Simulation summary

ZnIn2SnP4 (I-42m) / PBEsol+D3(BJ) / hole mass (harmonic mean over directions) 0.145 m_e
Rb2Na2HfS4 (No. 21) / PBEsol / hole mass (harmonic mean over directions) 1.675 m_e
In2ZrF6 (No. 12) / SCAN+rVV10 / hole mass (harmonic mean over directions) 0.960 m_e
Cd3SbBrCl2 (No. 6) / r2SCAN / hole mass (harmonic mean over directions) 0.267 m_e / highest zone-centre vibration of the computed cell 207.2 cm⁻¹ / energy of mixing from Cd3SbBr3 and Cd3SbCl3 in the Pm structure -0.702 meV/atom
Ca3In2O6 (No. 139) / PBEsol / hole mass (harmonic mean over directions) 0.921 m_e
RaPbSO6 (No. 149) / r2SCAN (remark: doubtful) / hole mass (harmonic mean over directions) 5.295 m_e
Al3NP2 (No. 44) / HLE17 / hole mass (harmonic mean over directions) 0.594 m_e
Cu2SbPS8 (No. 5) / r²SCAN+D4 / hole mass (harmonic mean over directions) 1.812 m_e / energy of mixing from CuPS4 and CuSbS4 in the P-1 structure -1.984 meV/atom
Na2YSbTe4 (P2/m) / PBEsol / hole mass (harmonic mean over directions) 0.296 m_e / shear modulus (Hill average) 18.27 GPa / Young's modulus (Hill average) 45.92 GPa / Poisson's ratio (Hill average) 0.257 / longitudinal speed of sound in a polycrystal 3.287 km/s
RbFeO6Cl (No. 149) / r²SCAN+rVV10 / hole mass (harmonic mean over directions) 2.179 m_e / largest spin moment on one atom 1.677 μB
MgCd2ZnO4 (No. 25) / PBEsol (remark: doubtful) / hole mass (harmonic mean over directions) 0.294 m_e
LiGaC (No. 216) / TM / hole mass (harmonic mean over directions) 0.279 m_e
LuAlNb2O8 (No. 8) / r2SCAN (remark: doubtful) / hole mass (harmonic mean over directions) 5.044 m_e
Mg2CdC3N6 (No. 12) / MGGAC / hole mass (harmonic mean over directions) 1.076 m_e
Cs3Rb3Cl2Br4 (No. 5) / r2SCAN (remark: doubtful) / hole mass (harmonic mean over directions) 2.003 m_e
W3MoO8 (No. 25) / rVV10 / hole mass (harmonic mean over directions) 0.470 m_e / shear modulus (Hill average) 58.85 GPa / Young's modulus (Hill average) 149.6 GPa / highest zone-centre vibration of the computed cell 693.9 cm⁻¹ / Poisson's ratio (Hill average) 0.271